formula	space group	method	atomic volume [Å³ per atom]
Ti$_{5}$Mn$_{4}$Cu	P4/mmm, No. 123	DFT (r2SCAN)	13.7